Simulation summary

According to HSE06 on r2SCAN+rVV10 geometries, a (-201)-cut slab of θ-Al2O3 (C2/m) with 2 cationic layers and vacuum on both sides (indexed with a = 11.8 Å, b = 2.9 Å, c = 5.6 Å, no adsorbates) (remark: not checked against measurements) has an energy of the crystal that it was cut from relative to the bulk α (corundum, R-3c) phase of 44.9 meV per cation.